HSE06 hybrid DFT gives Pb2Mg6Se7S [Cm] an atomic volume of 22.4 Å3/atom.

r²SCAN+D3(BJ) gives Cu4HfZrSe6 [Pm] (uniaxial [010] strain of +1.6%) a lattice parameter a of 6.918 Å, a unit-cell parameter b of 3.817 Å, a unit-cell parameter c of 9.927 Å, a ρ_calc of 6.436 g/cc, a mean nearest-neighbour distance of 2.467 Å and a shortest Se–neighbor distance in the first coordination shell of 2.445 Å.

DFT-LDA gives MgAl2GeO6 [P-3m1] ((0001) in-plane biaxial strain of -1.6%) a theoretical minimum vertical band gap of 0.432 eV.

DFT-LDA gives Co4CuIn [F-43m] (spin-parallel state) (remark: doubtful: the cell may not be fully relaxed) an atomic volume of 11.8 Å3/atom.